Relaxed structures from a DFT study of Al on La's site next to Ge on La's site in La2O3 (P-3m1)

They can include metastable forms, forms that only their symmetry keeps from distorting, and reference structures, such as a clean host or a free molecule. Many lattices were held, and may come from another functional. Learned potentials proposed many of the starting structures, and made any amorphous part.

A supercell with the defect (1 Al, 1 Ge, 26 La and 42 O atoms, charge -1), relaxed in r2SCAN:
70
Lattice="9.8381 -3.408 0 1.9676 -10.224 -6.127 -1.9676 10.224 -6.127" pbc="T T T"
Ge 2.037 -1.098 -10.95
La 7.964 -4.451 -10.823
La 5.758 -1.136 -10.698
La 0.054 2.152 -10.739
O 0.444 -1.975 -10.167
O 7.799 -2.236 -10.028
O 3.485 -2.034 -10.037
O 1.98 0.581 -10.022
O 5.945 1.072 -9.965
O 5.867 -7.889 -8.406
Al 9.96 -5.59 -8.382
O 0.105 2.158 -8.357
O 9.864 -7.38 -8.321
O 8.352 -4.767 -8.32
O 4.001 -4.559 -8.332
O 5.778 -1.24 -8.257
O 7.839 2.302 -8.307
O 3.872 2.213 -8.165
La 7.891 -8.962 -7.65
La 6.078 -5.664 -7.68
La -0.017 4.501 -7.657
La 3.944 4.531 -7.657
La 1.923 -5.584 -7.619
La 3.773 -2.337 -7.594
La 7.912 -2.298 -7.596
O 1.511 -1.434 -7.586
La 1.899 0.926 -7.597
La 5.915 1.054 -7.619
O 9.816 -10.032 -6.287
O 7.885 -0.065 -6.275
O 11.449 -13.401 -6.175
O 6.262 -9.976 -6.207
O 6.09 -3.583 -6.213
O -0.008 6.428 -6.201
O 3.892 -0.088 -6.148
O 6.058 3.584 -6.067
O 3.958 -7.036 -5.962
O 7.569 -6.999 -6.014
O 2.253 -3.76 -6.001
O 9.704 -3.037 -5.965
O 1.953 3.53 -5.963
O 3.789 6.969 -6.046
La 1.942 -1.16 -4.718
La 7.949 2.419 -4.684
La 5.92 -8.028 -4.597
La 9.846 -7.975 -4.634
La 3.939 -4.634 -4.578
La 7.878 -4.532 -4.636
La 5.868 -1.092 -4.599
La 0.008 2.29 -4.581
La 3.917 2.343 -4.643
La 1.913 5.688 -4.639
O 5.976 1.218 -4.06
O 9.84 -5.695 -4.016
O 3.936 -2.292 -4.003
O 2.016 1.119 -3.994
O 4.039 4.651 -3.983
O 1.928 -5.788 -3.935
O 5.947 -5.736 -3.874
O 7.803 -2.228 -3.922
O -0.097 4.623 -3.863
O 1.956 -1.128 -2.253
O 3.964 -4.54 -2.164
O 7.868 -4.522 -2.168
O 5.821 -1.06 -2.23
O 0.052 2.314 -2.151
La 9.853 -5.655 -1.532
La 3.904 -2.239 -1.518
La 7.839 -2.179 -1.542
La 1.993 1.132 -1.514

A supercell with the defect (1 Al, 1 Ge, 26 La and 42 O atoms, charge -1), relaxed in HSE06:
70
Lattice="9.8381 -3.408 0 1.9676 -10.224 -6.127 -1.9676 10.224 -6.127" pbc="T T T"
Ge 2.04 -1.093 -10.939
La 7.976 -4.441 -10.82
La 5.735 -1.151 -10.68
La 0.065 2.144 -10.72
O 0.448 -1.968 -10.172
O 7.788 -2.225 -10.022
O 3.473 -2.034 -10.028
O 1.981 0.569 -10.001
O 5.949 1.062 -9.968
O 5.856 -7.882 -8.406
Al 9.963 -5.586 -8.389
O 0.117 2.162 -8.351
O 9.866 -7.375 -8.34
O 8.355 -4.765 -8.342
O 4.009 -4.567 -8.345
O 5.757 -1.245 -8.259
O 7.828 2.299 -8.316
O 3.879 2.216 -8.156
La 6.102 -5.65 -7.702
La -0.032 4.504 -7.66
La 3.944 4.527 -7.675
La 7.879 -8.963 -7.644
La 1.909 -5.577 -7.639
La 3.755 -2.351 -7.601
La 7.911 -2.285 -7.597
O 1.51 -1.433 -7.584
La 1.897 0.919 -7.597
La 5.912 1.035 -7.636
O 9.821 -9.979 -6.333
O 7.866 -0.078 -6.306
O 11.422 -13.369 -6.161
O 6.268 -9.967 -6.197
O 6.148 -3.612 -6.233
O -0.027 6.409 -6.204
O 3.878 -0.108 -6.141
O 6.096 3.619 -6.062
O 7.551 -7.01 -6.027
O 2.291 -3.787 -6.026
O 9.701 -3.016 -5.967
O 3.741 6.993 -6.038
O 3.944 -7.098 -5.914
O 1.962 3.538 -5.938
La 1.954 -1.153 -4.694
La 7.947 2.434 -4.679
La 5.925 -8.028 -4.604
La 9.84 -7.987 -4.625
La 3.925 -4.65 -4.564
La 7.875 -4.518 -4.627
La 5.862 -1.081 -4.582
La 0.011 2.287 -4.576
La 3.911 2.352 -4.626
La 1.911 5.671 -4.641
O 5.968 1.22 -4.064
O 9.841 -5.699 -4.029
O 3.94 -2.305 -4
O 2.016 1.118 -3.99
O 4.051 4.652 -3.99
O 1.918 -5.783 -3.927
O 5.946 -5.732 -3.875
O 7.8 -2.216 -3.919
O -0.109 4.617 -3.872
O 3.959 -4.552 -2.164
O 7.864 -4.512 -2.17
O 1.955 -1.129 -2.249
O 5.815 -1.061 -2.23
O 0.054 2.31 -2.16
La 9.843 -5.666 -1.552
La 7.847 -2.166 -1.551
La 3.907 -2.249 -1.527
La 1.991 1.137 -1.519

A supercell with the defect (1 Al, 1 Ge, 26 La and 42 O atoms, charge -1), relaxed in PBEsol:
70
Lattice="9.8381 -3.408 0 1.9676 -10.224 -6.127 -1.9676 10.224 -6.127" pbc="T T T"
Ge 2.047 -1.089 -10.952
La 7.967 -4.439 -10.829
La 5.74 -1.154 -10.682
La 0.077 2.139 -10.714
O 0.419 -1.979 -10.19
O 7.797 -2.226 -10.025
O 3.505 -2.055 -10.028
O 1.981 0.6 -9.995
O 5.949 1.06 -9.964
O 5.853 -7.882 -8.411
Al 9.952 -5.587 -8.393
O 9.86 -7.392 -8.345
O 8.334 -4.756 -8.34
O 4.003 -4.57 -8.341
O 5.765 -1.244 -8.258
O 0.113 2.161 -8.339
O 7.831 2.294 -8.316
O 3.883 2.213 -8.151
La 6.097 -5.651 -7.696
La -0.031 4.503 -7.653
La 3.954 4.528 -7.672
La 7.874 -8.964 -7.644
La 1.898 -5.568 -7.643
La 3.763 -2.35 -7.598
La 7.91 -2.286 -7.597
O 1.52 -1.43 -7.598
La 1.904 0.92 -7.592
La 5.916 1.033 -7.63
O 9.813 -9.971 -6.339
O 7.871 -0.075 -6.31
O 11.446 -13.369 -6.167
O 6.257 -9.975 -6.191
O 6.142 -3.61 -6.227
O -0.025 6.43 -6.212
O 3.871 -0.123 -6.137
O 6.088 3.623 -6.072
O 7.545 -7.024 -6.035
O 2.283 -3.786 -6.019
O 9.693 -3.028 -5.956
O 3.763 6.988 -6.043
O 3.951 -7.095 -5.906
O 1.959 3.533 -5.924
La 1.957 -1.154 -4.689
La 7.94 2.434 -4.688
La 5.925 -8.029 -4.6
La 9.842 -7.992 -4.621
La 3.926 -4.656 -4.566
La 7.877 -4.508 -4.624
La 5.858 -1.081 -4.581
La 0.011 2.291 -4.582
La 3.905 2.356 -4.629
La 1.913 5.673 -4.637
O 5.962 1.221 -4.067
O 9.841 -5.701 -4.019
O 3.937 -2.309 -3.986
O 2.012 1.117 -3.985
O 4.046 4.651 -3.985
O 1.921 -5.787 -3.921
O 5.951 -5.731 -3.87
O 7.799 -2.21 -3.915
O -0.107 4.625 -3.881
O 3.962 -4.56 -2.163
O 7.868 -4.504 -2.175
O 1.959 -1.127 -2.239
O 5.816 -1.062 -2.232
O 0.051 2.322 -2.166
La 9.842 -5.668 -1.554
La 3.912 -2.258 -1.528
La 7.85 -2.161 -1.547
La 1.985 1.144 -1.522

A supercell with the defect (1 Al, 1 Ge, 26 La and 42 O atoms, charge -1), relaxed in RPBE:
70
Lattice="9.8381 -3.408 0 1.9676 -10.224 -6.127 -1.9676 10.224 -6.127" pbc="T T T"
Ge 2.047 -1.092 -10.975
La 7.965 -4.453 -10.822
La 5.762 -1.143 -10.698
La 0.062 2.153 -10.734
O 0.415 -1.99 -10.176
O 7.804 -2.236 -10.032
O 3.518 -2.054 -10.039
O 1.987 0.611 -10.02
O 5.945 1.069 -9.973
O 5.865 -7.886 -8.4
Al 9.952 -5.595 -8.371
O 9.855 -7.399 -8.304
O 8.337 -4.76 -8.301
O 4.002 -4.566 -8.327
O 5.782 -1.242 -8.256
O 0.109 2.165 -8.345
O 7.835 2.304 -8.309
O 3.876 2.218 -8.163
La 6.079 -5.661 -7.675
La -0.022 4.507 -7.654
La 3.946 4.534 -7.658
La 7.886 -8.968 -7.645
La 1.919 -5.584 -7.62
La 3.782 -2.34 -7.596
La 7.913 -2.295 -7.594
O 1.52 -1.429 -7.585
La 1.908 0.932 -7.598
La 5.916 1.053 -7.621
O 9.814 -10.032 -6.292
O 7.881 -0.061 -6.275
O 11.474 -13.404 -6.177
O 6.233 -9.991 -6.207
O 6.089 -3.579 -6.214
O -0.01 6.453 -6.207
O 3.898 -0.087 -6.149
O 6.054 3.582 -6.067
O 3.957 -7.037 -5.956
O 7.578 -6.998 -6.015
O 2.247 -3.765 -6.002
O 9.696 -3.046 -5.958
O 1.961 3.528 -5.958
O 3.793 6.966 -6.049
La 1.945 -1.159 -4.715
La 7.943 2.418 -4.682
La 5.92 -8.024 -4.598
La 9.845 -7.975 -4.641
La 3.935 -4.637 -4.58
La 7.881 -4.527 -4.64
La 5.867 -1.091 -4.596
La 0.01 2.289 -4.584
La 3.918 2.346 -4.642
La 1.917 5.686 -4.637
O 5.974 1.217 -4.054
O 9.843 -5.694 -4.026
O 3.935 -2.293 -4.003
O 2.018 1.115 -3.995
O 4.043 4.654 -3.979
O 1.924 -5.789 -3.931
O 5.947 -5.731 -3.879
O 7.802 -2.224 -3.92
O -0.099 4.622 -3.87
O 3.962 -4.544 -2.162
O 7.87 -4.519 -2.167
O 1.956 -1.128 -2.237
O 5.823 -1.063 -2.223
O 0.053 2.316 -2.154
La 9.851 -5.658 -1.533
La 3.906 -2.244 -1.516
La 7.845 -2.179 -1.538
La 1.992 1.134 -1.512
